Simulation summary

RuI⁺ → I⁺ + Ru (gas phase) by ωB97M-V//ωB97X-D3(BJ) (remark: not checked against measurements; includes a large, rough spin-orbit shift; an atom's spin-orbit lowering may be too small) -> dissociation energy at 0 K 5.05 eV
R-type 2L-WSe2 in a sliding-induced stacking transition from AbA BcB to AbA CaC, vertical pressure P_z = 4 GPa, site labels in bottom-up order, uppercase anions by optB86b-vdW (remark: not checked against measurements; sensitive to the choice of valence shells) -> energy barrier for interlayer sliding 41.14 meV per unit cell, area-normalised energy barrier to interlayer sliding 4.371 meV/Å^2, theoretical shear strength for interlayer slip 1154 MPa
asymmetric Σ17 61.9° (1 -5 5)/(-7 -1 1) GB in fluorite-type CoSi2 with interstitial O, site no. 3 of 77 in order of increasing energy from a machine-learning potential, 0.99 solutes per nm² by GGA-PBEsol (remark: not checked against measurements; may depend on the cell's size) -> E_seg (vs. most stable site in bulk CoSi2, negative = bound) -1.39 eV
gaseous SiH3(iPr-amd), name: (N,N'-diisopropylacetamidinato)silane by B2GP-PLYP-D3(BJ)//ωB97X-D3(BJ) (remark: not checked against measurements; the ion is at best metastable) -> anion VDE 0.60 eV
bare Ru(0001), reaction [C2H2N3]H* + Ru(EtCp)2 → [C2H2N3]Ru(EtCp)* + EtCpH (Ru(EtCp)2 = bis(ethylcyclopentadienyl)ruthenium) at a full inhibitor layer of 1,2,4-triazole (bound by triazole → C2H3N3*; 3.8 per nm²), less one molecule per cell,, 1.57 nm² cell by optB88-vdW//r²SCAN+rVV10 (remark: not checked against measurements) -> reaction energy with the products still adsorbed, referenced to the separated reactants -0.10 eV
InGaZnO4 quenched into the amorphous state at 3 K ps⁻¹, In atom (bonded to 5 O; 3.73 Å from the defect) at interstitial H (charge -1; as H on metal; nearest metals Zn at 1.6 Å, Zn at 1.8 Å, Ga at 3.0 Å, Zn at 3.4 Å and Zn at 3.4 Å) by HSE06 on r²SCAN geometries (remark: such values missed their lab check, which had only other elements; a learned potential made the glass; usually not the lowest form at this charge; includes a lasting rearrangement of the glass) -> ¹¹⁵In NQCC (C_Q) 223 MHz
Re migration in bulk fcc Ir by r²SCAN (remark: this method missed its lab check; not relaxed in its magnetic state) -> activation energy of diffusion, E_a, with any defect formation energy included 4.99 eV
copper dialuminide (#140), O bound to the Cu vacancy, oxygen with 4 Al in its first coordination shell by r²SCAN+rVV10 on rescaled r²SCAN geometries (remark: not checked against measurements) -> binding energy E_b between the vacancy and the O interstitial (zero-point vibrations omitted, positive if binding is favourable) 0.12 eV, zero-point-corrected vacancy binding energy E_bind of interstitial O (ZPE from r2SCAN, positive when binding is favorable) 0.12 eV
dipolar dissociation (DD) channel e + Ge(O)H2 → H⁻ + [Ge(O)H]⁺ + e (gas phase, rearranged cation) by r²SCAN-D4//ωB97X-D3(BJ) (remark: not checked against measurements) -> thermodynamic threshold energy at 0 K 8.00 eV
SiI adsorbed on Si-terminated TaSi2(10-12) by rev-vdW-DF2 -> shortest bond from adsorbate Si to surface Si 2.40 Å, nearest surface Ta distance from adsorbate Si 2.66 Å, intra-adsorbate Si–I bond length 2.48 Å
O_Cu in the outermost atomic layer of Cu(111), optimized geometry has O off its nominal site by r²SCAN+rVV10 on rescaled rev-vdW-DF2 geometries (remark: the same calculation in rev-vdW-DF2 missed its lab check on pure metals) -> formation energy of substitutional O on the Cu site relative to H2O(g) − H2(g) and Cu(s) 1.65 eV, energy change on moving the impurity to this site from an equivalent site 4.1 Å below the surface -1.01 eV
the reaction Al(CH3)2(Cp)* → Al(CH3)(Cp)* + CH3* on Al-terminated Al3Ta(110) by r²SCAN+rVV10//rev-vdW-DF2 (remark: this method puts whole depositions too far uphill) -> surface reaction energy ΔE, each adsorbate in its own cell 0.36 eV
GeCl4 on a free-standing MoS2 monolayer, coverage 0.72 × 10¹⁴ cm⁻², molecular state by r²SCAN+rVV10 (remark: not checked against measurements) -> adsorbate binding energy E_b (more negative = stronger binding) -0.39 eV
amorphous multicomponent oxide with In, Ga and Zn cations in a mole ratio of 1:3:2, In atom (with a share of the trapped electrons; neighbours O at 2.20, 2.30 and 2.45 Å; nearest metal Ga at 3.03 Å; 2.65 Å from the defect) at interstitial H (charge -1; as a hydroxyl; nearest metals Zn at 2.4 Å, In at 2.7 Å, In at 2.8 Å, Ga at 2.8 Å and Ga at 3.0 Å) by HSE06 ΔSCF on r²SCAN geometries (remark: not checked against measurements; a learned potential made the glass; it may ionize in a larger cell; metals trap two of the electrons, and in HSE06 such forms are almost never as stable as charge +1; without the cell's charged background, about 0.2 eV higher per unit of positive charge) -> XPS chemical shift ΔE_b of the In 3d level relative to its mean in the defect-free film -0.71 eV
amorphous SiO2 with 4.1 OH per nm², trimethylindium adsorbed, 1.45 nm² cell by optB88-vdW//r²SCAN+rVV10 (remark: not checked against measurements; one patch of a glass that a learned potential made; the slab has a lower form) -> adsorption energy of the intact molecule, negative when bound -0.82 eV
5-layer stack of WS2 in AbA CaC AbA BaB AbA stacking, bottom-up stacking notation, uppercase anions by r²SCAN+rVV10 (remark: not checked against measurements) -> CBM energy at 0.53 of the distance from Γ to K, referenced to the top-surface vacuum level -4.095 eV, layer 1 contribution to the CBM (layers counted from the bottom) 8 %, layer 2 contribution to the CBM (layers counted from the bottom) 27 %, layer 3 contribution to the CBM (layers counted from the bottom) 30 %, layer 4 contribution to the CBM (layers counted from the bottom) 26 %, layer 5 contribution to the CBM (layers counted from the bottom) 9 %
substitutional Ta on the Ti site in amorphous TiSi, average over sites by r²SCAN (remark: not checked against measurements; a learned potential made the glass; sites were chosen for an easy hop of the host's atom) -> binding energy to a neighboring Ti vacancy (positive = attractive) 0.01 eV, activation barrier for a jump into an adjacent vacant Ti site 1.23 eV, activation energy offset from titanium self-diffusion by vacancy hopping (migration energy difference minus vacancy binding energy) 0.31 eV
Sb_Zr defect 4.3 Å beneath the Si-terminated (021) surface of ZrSi2, axes c < a < b by rev-vdW-DF2 (remark: this method missed its lab check on pure metals; reference state: metastable, as a structure with a displaced host atom lies lower) -> energy change on moving the impurity to this site from an equivalent site 4.6 Å below the surface 0.22 eV
gas-phase dissociative ionization e⁻ + Mo(NtBu)2H → Mo(NtBu)H⁺ + NtBu + 2 e⁻ by ωB97M-V//ωB97X-D3(BJ) (remark: not checked against measurements; the double hybrid and the other functionals disagree) -> thermodynamic threshold energy at 0 K 11.18 eV
cubic boron monoarsenide, Si_As by r²SCAN -> Bader charge of the Si atom in charge state -1 2.21 e
gas-phase reaction Al2(CH3CH(CH2)CH3)6 → 2 Al(CH3CH(CH2)CH3)3 by rev-vdW-DF2//PBE0-D3(BJ) (remark: not checked against measurements) -> ΔH_d at 298 K (dissociation) 60.2 kJ/mol
Al on Nb's site in amorphous Ni60Nb40, mean over sites by r²SCAN (remark: this method missed its lab check; a learned potential made the glass; only 2 sites gave a value; sites were chosen for an easy hop of the host's atom) -> activation energy offset from niobium self-diffusion by vacancy hopping (migration energy difference minus vacancy binding energy) -0.26 eV
gaseous BCl2(NEtMe), name: dichloro(ethylmethylamino)borane by B2GP-PLYP-D3(BJ)//ωB97X-D3(BJ) (remark: not checked against measurements; the ion is at best metastable) -> anion VDE 0.61 eV
S solute atom at the Σ9 (221) symmetric tilt grain boundary about the [1-10] axis in body-centred cubic Mo, area per solute atom of 0.89 nm² by r²SCAN (remark: this method missed its lab check) -> solute segregation energy to the lowest-energy site from a substitutional site in bulk Mo (negative if bound) -2.70 eV